Simulation summary

## Ga2ZrF6 (space group No. 12)
r2SCAN+rVV10 results
remark: has imaginary modes; without LO-TO splitting
top zone-centre optical mode: 597 cm-1

## Nb2O3 (space group No. 148)
r2SCAN meta-GGA results
remark: without LO-TO splitting
top zone-centre optical mode: 719 cm-1

## RbS3 (space group No. 2)
r2SCAN+rVV10 results
remark: without LO-TO splitting
top zone-centre optical mode: 575 cm-1

## Zr3TaN4 (space group No. 166)
r2SCAN meta-GGA results
remark: has imaginary modes; without LO-TO splitting
top zone-centre optical mode: 525 cm-1